Calculated properties

B20 RuSi, gold in an interstitial position by r2SCAN with HSE06 band edges (remark: an unsure finite-size correction; a lower state may be missing; a charge may not be stable; this method missed its lab check on levels) → zero-phonon line energy E_ZPL for capture of a hole by the defect with charge 0 0.38 eV
hydroxyl-covered anatase TiO2(001) with a terminal OH density of 4.7 × 10¹⁴ cm⁻², surface O atom (bonded to Ti, and to Al of the adsorbate; accepting an H bond from O; 0.1 Å below the adsorbate-free surface's top heavy atom) beside the adsorbed product of the step O-H* + AlMe3 → O-AlMe2* + CH4, adsorbate coverage of 0.78 per nm² by r2SCAN+rVV10 (remark: the real surface's full reconstruction is left out; the product may have lower forms) → d(O–Ti) 1.77 Å, O(surface)-Al(adsorbate) bond distance 1.83 Å, H···A contact length of the accepted hydrogen bond (D = O) 1.58 Å
Mg-alloyed rock-salt SrO containing 4 Mg in place of Sr per 16 formula units, one SQS supercell, lattice and ions fully relaxed by DFT-PBEsol (remark: not checked against measurements) → energy referenced to 0.75 SrO and 0.25 MgO in the rock-salt structure 279.1 meV per formula unit
C-type Y2O3, yttrium-site iridium, at the 8a Wyckoff position, CN = 6 (O), d_avg = 2.28 Å, growth conditions most favourable for incorporation, Δμ(Ir) = 0 eV, Δμ(Y) = -7.44 eV, zero = pure element by r2SCAN with HSE06 band edges (remark: an unsure finite-size correction; not checked against measurements) → formation energy E_f of the defect with charge -4 for a Fermi level at the top of the valence band 19.97 eV
HfB2 (P6/mmm), Li on Hf's site, rich limits set by the pure elements or spontaneous vacancies, ignoring other compounds by DFT-r2SCAN (remark: not checked against measurements; may not be converged with the cell's size) → heat of solution of bulk lithium at the Hf-rich limit 2.56 eV, heat of solution of bulk lithium at the B-rich limit -0.65 eV
bare Pt(111) surface, ordered monolayer of the carboxylic acid C12H22O2 (R-COOH → RCOO* + ½ H2, R = undec-10-enyl), 4.28 molecules/nm², 2 per cell by optB88-vdW on rev-vdW-DF2 geometries (remark: not checked against measurements) → reaction energy per molecule relative to the uncoated surface and gas-phase molecules (negative = favorable) -1.50 eV
C diffusion along the Σ3 (112)[1-10] symmetric tilt grain boundary in fcc Rh by DFT-PBEsol (remark: the same calculation in r2SCAN missed its lab check) → diffusion activation energy along [1-10], including any defect formation 0.56 eV, diffusion activation energy along [11-1], including any defect formation 2.18 eV, activation energy difference relative to bulk diffusion, along the easiest direction -1.26 eV, effective boundary activation energy with segregation, Qgb + E_seg, minus the bulk activation energy (lowest-Q direction) -1.80 eV
Co(acac)2(g) + NH2(g) → Co(CH3C(O)CHC(CH2)O)(acac)(g) + NH3(g), acac: acetylacetonate by ωB97M-V//ωB97X-D3(BJ) (remark: this method missed its lab check on activation energies) → activation enthalpy at 298 K (from separated reactants, quintet path) 27.1 kJ/mol
gaseous ZrCl3(OiPr), name: trichloro(isopropoxo)zirconium by G0W0@ωB97X-D3(BJ)//ωB97X-D3(BJ) (remark: not checked against measurements) → ionisation energy of occupied level 19, counted from the highest, degenerate levels grouped 38.5 eV
galena (PbS) (Fm-3m, no. 225), arsenic in an interstitial position by DD-RSH-CAM (remark: the guest may have taken a host atom's site) → nearest-neighbour As–S distance, charge state +3 2.22 Å
ScN (Fm-3m), in tension along [110], other stresses relaxed by DFT-r2SCAN (remark: past the first instability in r2SCAN) → ΔV/V0 at 22.5% tensile strain 16.7 %, ΔV/V0 at 25% tensile strain 19.0 %, ΔV/V0 at 27.5% tensile strain 21.3 %, ΔV/V0 at 30% tensile strain 23.7 %, ΔV/V0 at 32.5% tensile strain 26.2 %, ΔV/V0 at 35% tensile strain 28.6 %
monoclinic HfO2 (P21/c, no. 14), tungsten–barium defect pair (W_Hf–Ba_Hf), charge +1, spin 1/2, about C1 symmetry, nucleus: W with 7 O at 1.79 to 2.25 Å, part of the defect, 4.68 Å from the atom with the most spin by PBEsol on HSE06 geometries (remark: transition-metal guests' couplings missed their lab check; a lower, rearranged state exists; the isotropic part lacks core polarization) → axial part b of the tungsten-183 hyperfine interaction (A∥ = a_iso + 2b) 0.03 MHz
a-InGaZnO (In:Ga:Zn = 3:2:1), O atom (neighbours Ga at 1.86 Å (which has 4 O), In at 2.11 Å (5 O), In at 2.20 Å (6 O)), defect-free, melt-quenched sample 5, broadened by 1 eV, energy scale aligned to the experimental peak of ZnO by LAK with a full core hole on r2SCAN geometries (remark: such values missed their lab check; a learned potential made the glass) → X-ray absorption onset E_onset at the O K edge (0.25 Mb criterion) 531.79 eV, center of mass of the O K-edge XAS spectrum between 528 and 548 eV 538.18 eV, energy of the 1st of 4 peaks in the oxygen K-edge X-ray absorption spectrum 533.8 eV, O K-edge XAS peak position (peak 2 of 4) 536.6 eV, O K-edge XANES peak position (peak 3 of 4) 542.0 eV, oxygen K-edge absorption peak energy (4th of 4 peaks) 544.1 eV
the aqueous cleavage of the In-N bond of InCl2(H2O)-NHIn(OH)2(H2O) (a cluster model of InN) by HF with H3O⁺, 3 further explicit waters, etchant at 1 mol/L, its parts already together, a path on which the metal first binds the new group by ωB97M-V/C-PCM//B3LYP-D4 (remark: this method missed its lab check; the change with temperature is unreliable; the metal has fewer neighbors than in many solids, so may react far more easily than its film; the metal may hold too few waters; ωB97M-V's barriers on metals are below measured ones; forms with a further bridge, which can be much lower, were left out) → decadic logarithm of the Eyring–Polanyi rate per bond in s⁻¹ at 80 °C with the pre-formed etchant complex at 1 mol dm⁻³ 3.3
β-Si3N4(0001) with 6.0 NH2 and 6.0 NH per nm², N atom (in C8H21N3Ta; bonded to 2 C and Ta) of the adsorbed product of the step N-Ta(NtBu)(NEt2)2* + NH3 → N-Ta(NtBu)(NH2)(NEt2)* + HNEt2 (earlier: Ta(NtBu)(NEt2)3 binds at N-H and loses NEt2 as HNEt2), coverage 0.67 per nm² by HSE06 ΔSCF on r2SCAN+rVV10 geometries (remark: not checked against measurements; the product may have lower forms) → ΔBE(N 1s) relative to N coordinated to 2 C and one Ta in gaseous Ta(NtBu)(NEt2)3 -0.64 eV
gaseous WO(CH3CH2O)Cl3 by ωB97X-D3(BJ) → dipole moment μ 4.30 D